DFT (r2SCAN) run on Al2 Ru3 W1 in P4/mmm, -1% (100) biaxial strain finished: lattice constant c = 9.022 Å, density = 10.95 g/cm³, mean distance to the nearest neighbour = 2.591 Å, shortest distance from Al to its first shell of neighbours = 2.551 Å, longest distance from Al to its first shell of neighbours = 3.112 Å, strain normal to the (100) plane = 1.048 %
PET-MAD-S 1.6+D3(BJ) (machine-learned potential) run on Cd4 Mg1 S2 Se3 in R3m finished: volume = 26.4 Å³/atom
PET-MAD-S 1.6 (machine-learned potential) run on Ca3 Hf1 Sb6 Zr2 in Cm finished: formation energy = -0.91 eV/atom
optPBE-vdW run on NbSn in P213 finished: density of states within about 0.2 eV of the Fermi level = 0.536 states/eV per atom